Task: estimate the PBEsol+DMFT result for the (010) surface of La3Mn2N5 (Immm) (7.5 Å film) (remark: not the ground state).
Answer: largest lasting moment of a d shell in the paramagnet 3.311 μB and largest instantaneous moment of a d shell 3.532 μB

Q: What does PBEsol+DMFT give for cobalt gallium germanide (Co6Ga5Ge) (#65)?
A: The largest lasting moment of a d shell in the paramagnet is 0.286 μB and the largest instantaneous moment of a d shell is 1.375 μB.

Task: estimate the PBEsol+DMFT result for Sc substituting for Nb (site 1 of 2) in HfNb3C4 (Cmmm) (1 in 12).
Answer: largest lasting moment of a d shell in the paramagnet 0.086 μB and largest instantaneous moment of a d shell 1.649 μB

Task: estimate the PBEsol+DMFT result for sodium strontium copper fluoride (NaSrCuF6) (#149).
Answer: largest lasting moment of a d shell in the paramagnet 1.794 μB and largest instantaneous moment of a d shell 1.842 μB

Q: What does PBEsol+DMFT give for iron-site beryllium (Be_Fe) in L12 Fe3Ga (#221) (4.17% Be-doped)?
A: The largest lasting moment of a d shell in the paramagnet is 1.721 μB and the largest instantaneous moment of a d shell is 2.284 μB.

Task: estimate the PBEsol+DMFT result for a neutral zinc-site vacancy (V_Zn) in Fe-Zn-Ga compound Fe2ZnGa (#123) (cell size N_atoms = 32).
Answer: largest lasting moment of a d shell in the paramagnet 2.007 μB and largest instantaneous moment of a d shell 2.402 μB

Q: What does PBEsol+DMFT give for a (110)-oriented surface of chromium manganese iridium silicide (CrMnIrSi) (#216) (8.2 Å thick film)?
A: The largest lasting moment of a d shell in the paramagnet is 3.560 μB and the largest instantaneous moment of a d shell is 3.723 μB.

Q: What does PBEsol+DMFT give for zirconium-site hafnium (Hf_Zr) (14-fold site) in Zr-Ti-Bi compound Zr6TiBi2 (#189) (5.56% Hf-doped)?
A: The largest lasting moment of a d shell in the paramagnet is 0.109 μB and the largest instantaneous moment of a d shell is 1.645 μB.

Q: What does PBEsol+DMFT give for a (101) film of Ti3MoCo2 (about 9 Å thick ({310} on the underlying cubic axes), with Ir for the outermost Co)?
A: The largest lasting moment of a d shell in the paramagnet is 0.476 μB, the largest instantaneous moment of a d shell is 1.778 μB and the mass enhancement of the quasiparticles is 1.351.

Q: What does PBEsol+DMFT give for a (001)-oriented surface of chromium zirconium sulfide (Cr2ZrS4) (#12) (10.8 Å thick film)?
A: The largest lasting moment of a d shell in the paramagnet is 3.448 μB and the largest instantaneous moment of a d shell is 3.646 μB.

Q: What does PBEsol+DMFT give for NbV4Fe5 (P4/mmm)?
A: The largest lasting moment of a d shell in the paramagnet is 0.698 μB, the largest instantaneous moment of a d shell is 1.862 μB and the mass enhancement of the quasiparticles is 1.658.

Q: What does PBEsol+DMFT give for Mo substituting for Fe in FeCo7 (Fm-3m) (1 in 4)?
A: The largest lasting moment of a d shell in the paramagnet is 2.150 μB and the largest instantaneous moment of a d shell is 2.546 μB.

Task: estimate the PBEsol+DMFT result for a (001)-oriented surface of Fe-Pt compound FePt2 (#139) (11.3 Å thick film).
Answer: largest lasting moment of a d shell in the paramagnet 2.692 μB and largest instantaneous moment of a d shell 2.895 μB

Q: What does PBEsol+DMFT give for a (100) film of SrMnSi (about 10 Å thick (on the ordered crystal's own axes), with Ca for the outermost Sr)?
A: The largest lasting moment of a d shell in the paramagnet is 2.453 μB and the largest instantaneous moment of a d shell is 2.852 μB.

Task: estimate the PBEsol+DMFT result for magnesium-site molybdenum (Mo_Mg) in rock salt MgSe (#225) (site fraction 1/27).
Answer: largest lasting moment of a d shell in the paramagnet 2.001 μB and largest instantaneous moment of a d shell 2.256 μB

Task: estimate the PBEsol+DMFT result for a neutral manganese-site vacancy (V_Mn) in silver manganese tin selenide (AgMnSnSe4) (#74) (cell size N_atoms = 28).
Answer: largest lasting moment of a d shell in the paramagnet 3.259 μB and largest instantaneous moment of a d shell 3.486 μB

Q: What does PBEsol+DMFT give for yttrium nickel oxide (YNiO3) (#167)?
A: The largest lasting moment of a d shell in the paramagnet is 0.599 μB and the largest instantaneous moment of a d shell is 1.360 μB.

Q: What does PBEsol+DMFT give for MnCo2Ge (Fm-3m)?
A: The largest lasting moment of a d shell in the paramagnet is 3.369 μB and the largest instantaneous moment of a d shell is 3.554 μB.

Task: estimate the PBEsol+DMFT result for a (100) thin film of cobalt selenide (CoSe2) (thickness of about 9 Å, with substitution of the outermost Se by Te).
Answer: largest lasting moment of a d shell in the paramagnet 0.316 μB, largest instantaneous moment of a d shell 1.393 μB and mass enhancement of the quasiparticles 1.560

Q: What does PBEsol+DMFT give for Cr3CAs (#63) (remark: not the ground state)?
A: The largest lasting moment of a d shell in the paramagnet is 1.346 μB, the largest instantaneous moment of a d shell is 2.284 μB and the mass enhancement of the quasiparticles is 2.518.

Q: What does PBEsol+DMFT give for Pb substituting for Ge in D019 Fe3Ge (P63/mmc) (25% Pb)?
A: The largest lasting moment of a d shell in the paramagnet is 1.506 μB and the largest instantaneous moment of a d shell is 2.194 μB.

Task: estimate the PBEsol+DMFT result for Ni6In2BiSb (P-6m2).
Answer: largest lasting moment of a d shell in the paramagnet 0.097 μB and largest instantaneous moment of a d shell 0.988 μB

Q: What does PBEsol+DMFT give for a (110)-oriented surface of Co-Ni-Ag compound Co2NiAg (#99) (5.5 Å thick film)?
A: The largest lasting moment of a d shell in the paramagnet is 1.538 μB, the largest instantaneous moment of a d shell is 1.841 μB and the mass enhancement of the quasiparticles is 3.866.

Task: estimate the PBEsol+DMFT result for a neutral barium-site vacancy (V_Ba) in barium calcium ruthenium oxide (Ba2CaRuO6) (#87) (cell size N_atoms = 30) (remark: not the ground state).
Answer: largest lasting moment of a d shell in the paramagnet 1.564 μB and largest instantaneous moment of a d shell 2.134 μB

Q: What does PBEsol+DMFT give for lithium iron aluminum oxide (LiFeAl2O6) (#12) (remark: not the ground state)?
A: The largest lasting moment of a d shell in the paramagnet is 2.923 μB and the largest instantaneous moment of a d shell is 3.175 μB.

Q: What does PBEsol+DMFT give for a (111) thin film of hafnium cobalt boride (Hf2Co6B) (with a thickness of about 9 Å, orientation given in the ordered crystal's own axes)?
A: The largest lasting moment of a d shell in the paramagnet is 0.427 μB, the largest instantaneous moment of a d shell is 1.466 μB and the mass enhancement of the quasiparticles is 1.692.

Q: What does PBEsol+DMFT give for a neutral silver-site vacancy (V_Ag) in Sr2Ag2NiO2Se2 (#139) (cell size N_atoms = 36)?
A: The largest lasting moment of a d shell in the paramagnet is 1.585 μB and the largest instantaneous moment of a d shell is 1.704 μB.

Task: estimate the PBEsol+DMFT result for scandium-site yttrium (Y_Sc) in pyrochlore Sc2Mn2O7 (site fraction 1/8).
Answer: largest lasting moment of a d shell in the paramagnet 2.971 μB and largest instantaneous moment of a d shell 3.175 μB

Q: What does PBEsol+DMFT give for Co substituting for Sn (6-fold site) in Sn3O4 (P21/c) (1 in 12)?
A: The largest lasting moment of a d shell in the paramagnet is 2.662 μB and the largest instantaneous moment of a d shell is 2.735 μB.

Q: What does PBEsol+DMFT give for a (110) thin film of Mn-Ni-Al compound MnNi2Al3 (thickness of about 8 Å, with substitution of the outermost Al by Ga)?
A: The largest lasting moment of a d shell in the paramagnet is 3.029 μB and the largest instantaneous moment of a d shell is 3.287 μB.

Q: What does PBEsol+DMFT give for lanthanum-site gadolinium (Gd_La) (18-fold site) in lanthanum copper manganese arsenide (La2Cu9Mn3As7) (#174) (site fraction 1/4) (remark: not the ground state)?
A: The largest lasting moment of a d shell in the paramagnet is 3.637 μB and the largest instantaneous moment of a d shell is 3.758 μB.

Q: What does PBEsol+DMFT give for a (10-10)-oriented surface of Ti-Cu-Al compound Ti2CuAl3 (#194) (8.9 Å thick film)?
A: The largest lasting moment of a d shell in the paramagnet is 0.513 μB, the largest instantaneous moment of a d shell is 1.728 μB and the mass enhancement of the quasiparticles is 1.384.